a fit to the RPA's screening (on r2SCAN's bands) predicts that Cd3K2F8 in R-3m has a screening parameter μ of 1.38 Å⁻¹.